According to r2SCAN+rVV10, the reaction O-SiCl3* + OH → O-SiCl2(OH)* + Cl (ligand's substitution by a radical; following O-H* + SiCl4 → O-SiCl3* + HCl; the grafted Si is bonded to one O of the surface) on α-cristobalite SiO2(101) with 4.9 single silanols per nm² (1.63 nm² cell) (remark: so low a frequency is only rough) has a lower bound for the imaginary frequency ν‡ at the saddle point of 134 cm^-1.